Task: estimate the HSE06 result for a W dopant on a Hf site in HfO2 (space group Pca2_1, orthorhombic) (charge -2, spin 1, about C1 symmetry, nucleus: W with 6 O at 2.09 to 2.32 Å and 1 Hf at 2.88 Å, part of the defect and with the most spin) (remark: this charge is never the stable one; the electron may be partly the host's own).
Answer: Voronoi spin population of the atom 1.566 electrons, l = 0 projected spin population in the atom's PAW sphere 0.086 electrons, PAW-sphere p spin population of the atom 0.003 electrons and atomic d spin population ρ_d (PAW sphere) 1.429 electrons